Calculated properties

bixbyite-structure Y2O3(111) after fluorination, 9.3 F·nm⁻², etch step *YF3 + *O + HF(g) + HF(g) → *YF3-F + *O-H + HF(g) (HF splitting its H-F bond over YF3 and O, with a second HF as the proton's relay), 1.94 nm² cell by r2SCAN+rVV10 (remark: not checked against measurements; the surface has many forms, and lower ones may exist) => co-adsorption energy of the two reactant molecules (negative if bound) -1.52 eV, relative energy of the separated products (separated reactants = 0) -0.05 eV, relative energy of the adsorbed product state (separated reactants = 0) -1.23 eV
amorphous SiO2 with 1.4 free OH per nm², etch step (*O)3SiF + HF(g) + NH3(g) → (*O)2SiF2 + *OH + NH3(g) (HF breaking the Si-O back bond, with NH3 as the proton's relay), at the Si that starts bonded to F at 1.58, O at 1.63, O at 1.63 and O at 1.65 Å, whose 1.65 Å bond breaks, 1.45 nm² cell by RPBE//r2SCAN+rVV10 (remark: not checked against measurements; one patch of a glass that a learned potential made; one site of one small amorphous model; the surface is metastable, as it has a lower form) => co-adsorption energy of the two reactant molecules (negative if bound) -0.60 eV, relative energy of the separated products (separated reactants = 0) -1.50 eV, energy of the separated products relative to the separated reactants for the best site found -1.53 eV, relative energy of the adsorbed product state (separated reactants = 0) -1.83 eV, desorption energy of the gas-phase product 0.32 eV